DFT results

r²SCAN+U+rVV10 predicts that C14H18N2Ni2O14 (P-1) has a second-order elastic constant C$_{45}$ of 7.3 GPa, a second-order elastic constant C$_{46}$ of -5.6 GPa and a second-order elastic constant C$_{56}$ of -20.5 GPa.

r²SCAN+rVV10 shifted to the HSE06 gap predicts that EuPb$_{3}$I$_{8}$ (R$\bar{3}$m, #166) has a refractive index at 589 nm (E ⊥ c) of 2.29 and an index of refraction for c-polarized light (589 nm) of 2.22.

r²SCAN gives Y2FeSi2 (Immm) a minimum Fe–Si interatomic distance of 2.38 Å and a minimum Y–Si interatomic distance of 2.98 Å.

r²SCAN+U gives CaFe$_{3}$C$_{4}$O$_{12}$ (R3, #146) a minimum C–O interatomic distance of 1.28 Å, a minimum Fe–O interatomic distance of 2.06 Å and a minimum Ca–O interatomic distance of 2.40 Å.